Calculated properties

We ran HISS on ordered Zr0.4Ti0.6N (010) (#71) (4.4 Å thick film) (remark: doubtful: it includes the strain energy of another functional's geometry) and found that its surface energy γ is 1.57 J/m^2.
When a neutral Se vacancy (site 2 of 4) in BaGe3Se4 (#6) (32-atom supercell) is calculated with RS-DDH, the calculated widest DOS gap near the Fermi level EF is 0.663 eV.
When a neutral Hf vacancy in HfPt2NiSi4 (#6) (32-atom supercell) is calculated with GGA-PBEsol, the average outward displacement of the defect's nearest neighbors is -0.116 Å and the largest atomic shift in the host crystal is 0.768 Å.
We ran r2SCAN+rVV10 on YHfSb (100) (#129) (8.5 Å thick film) (remark: doubtful: it includes the strain energy of another functional's geometry) and found that its surface energy γ is 1.61 J/m^2.
When NbCoPb (F-43m) is calculated with HISS, the bulk elastic modulus is 176 GPa.
We ran r2SCAN+D3(BJ)-ATM on a neutral O vacancy (site 3 of 3) in MgSO4 (#31) (relative to the pure elements, supercell of 24 atoms) and found that its E_form is 3.67 eV.
When Mo6ScCo17 (#5) is calculated with r²SCAN, the density of electronic states g(E) within roughly 0.4 eV on either side of the Fermi level is 0.956 states/eV per atom.
When Ga6N2PAs3 (#1) is calculated with HSE12, the density of electronic states g(E) within roughly 0.4 eV on either side of the Fermi level is 0.024 states/eV per atom.
When Hg substituting for Ga in Mg2Cu3Ga (P63/mmc) (1 in 6) is calculated with r²SCAN, the substitution energy E_sub is 0.94 eV.
We ran HSE on the (010) surface of LuSeO3F (P21/m) (3.4 Å film) and found that its conduction band minimum below the vacuum level is 2.17 eV.
We ran MS-PBEl on Sc3Pd2Ga4 (#174) (remark: doubtful: it includes the strain energy of another functional's geometry) and found that its formation energy from the elements is -0.86 eV atom⁻¹.
When SnC7 (P-43m) is calculated with GGA-PBEsol, the effective mass of electrons is 0.48 m_e.
When the (11-20) surface of In3AlN3P (P3m1) (7.1 Å film) is calculated with HSE, the conduction band minimum below the vacuum level is 4.13 eV.
When ZrIn2 (001) (#141) (20.3 Å thick film) is calculated with r²SCAN, the work function φ is 3.84 eV.
We ran HSE on MnS2 (#166) and found that its net magnetic moment μ is 1.00 μB per atom.
When the (010) surface of InAl3P4 (Cm) (7.9 Å film) is calculated with HSE, the calculated electronic band gap is 2.63 eV.
When a substitutional S impurity at the As site in CsKAs2P (#69) (1/12 substitution) is calculated with LDA (remark: doubtful: the moment doesn't fit the electron count, so bands are partly filled on this k-mesh), the total magnetization of the cell is 0.521 Bohr magnetons and the max. atomic spin moment ms is 0.097 Bohr magnetons.
We ran GGA-PBEsol on a substitutional Sb impurity at the P site in WZ InP (1/18 substitution) and found that its substitution energy E_sub is 0.60 eV.
When Mg2Zn3S4Te (11-20) (#160) (7.9 Å thick film) is calculated with WC, the ionisation energy is 5.65 eV.
We ran GGA-PBEsol on Ta7Ni6 (R-3m) and found that its density of electronic states g(E) within roughly 0.4 eV on either side of the Fermi level is 0.931 states/eV per atom, its G_Hill is 106.7 GPa, its modulus of elasticity (Hill average) is 278.1 GPa, its elastic modulus C11 is 399.1 GPa, its elastic modulus C12 is 156.9 GPa and its elastic modulus C13 is 148.2 GPa.
We ran HISS on VRh2Ga (I4/mmm) and found that its calculated electronic band gap is 0.00 eV.
When As substituting for Se (next to 1 Y) in Ba2YInSe5 (P21) (1 in 20) is calculated with HSE, the calculated HOMO-LUMO gap is 0.913 eV, the total magnetization of the cell is 1 Bohr magnetons and the max. atomic spin moment ms is 0.505 Bohr magnetons.
When Cu substituting for Al (next to 3 C) in Al6C3N2 (R-3m) (4.17% Cu) is calculated with r²SCAN, the cell length a is 3.243 Å, the c-axis lattice parameter is 40.55 Å, the average distance from the impurity site to the 3 nearest atoms is 1.926 Å and the per-atom volume change ΔV/V0 is -0.103 %.
We ran MS0 on the (110) surface of Sc5RhAu4 (P4/mmm) (9.4 Å film) (remark: doubtful: it includes the strain energy of another functional's geometry) and found that its surface energy γ is 1.29 J/m^2.
We ran HSE on NbPtCu (11-20) (#187) (8.6 Å thick film) (remark: doubtful: it includes the strain energy of another functional's geometry) and found that its surface energy γ is 2.36 J/m^2.
When AlGe13C2 (#1) (long dopant–dopant distance) is calculated with r²SCAN, the closest separation of the Al atom pair is 3.639 Å.
We ran HSE on a neutral H interstitial in Y6As5Bi (C2/m) (36-atom cell) and found that its density of electronic states g(E) within roughly 0.4 eV on either side of the Fermi level is 0.112 states/eV per atom.
When a neutral Pt vacancy in Hf3Ti2Pt3 (#193) (relative to the pure elements, supercell of 32 atoms) is calculated with GGA-PBEsol, the E_form is 4.48 eV.
When the (11-20) surface of SrCuBi (P-6m2) (9.1 Å film) is calculated with GGA-PBEsol, the surface energy γ is 0.77 J/m^2.
We ran vdW-DF-cx on BAl3N2As2 (#8) and found that its density of electronic states g(E) within roughly 0.4 eV on either side of the Fermi level is 0.048 states/eV per atom.
We ran PET-MAD-S 1.6 (machine-learned potential) on Fr2HgF2Cl2 (#139) and found that its formation energy from the elements is -2.08 eV atom⁻¹.
We ran GGA-PBEsol on a neutral C vacancy (site 2 of 5) in TaNbC2 (P-1) (32-atom cell, from the pure elements) and found that its E_form is 0.32 eV.